Nb14FeIr (P4/mmm)
functional: r2SCAN
magnetisation: 0.034 T
spin polarisation at Fermi level: -7 %

Ca5Al2P6 (Pbam)
functional: r2SCAN
electron mass (along c): 0.29 m_e
electron mass (along b): 0.46 m_e
electron mass (along a): 1.4 m_e

InCrCl6 (C2)
functional: r2SCAN+U+rVV10
electron mass (at 11° from the normal to the ab plane): 13 m_e
electron mass (along b): 14 m_e

NaMnVSe3 (P21/m)
functional: HSE06
calculated band gap: 0.4 eV

Pd3PtSi4 (Pm)
functional: r2SCAN
elastic constant (C46): -2.2 GPa

Pd4GeP (Pnma)
functional: r2SCAN
formation energy: -0.5 eV/atom

Pt2InTe3 (P-3m1)
functional: r2SCAN+rVV10
elastic constant (C11): 124 GPa
elastic constant (C12): 43.5 GPa
elastic constant (C13): 35.2 GPa
elastic constant (C33): 61.5 GPa
elastic constant (C44): 28.3 GPa
elastic constant (C14): 15.0 GPa

NiRh5Ir6 (Immm)
functional: r2SCAN
mean Bader charge (Ni): 0.35 e
mean Bader charge (Rh): 0.11 e
mean Bader charge (Ir): -0.15 e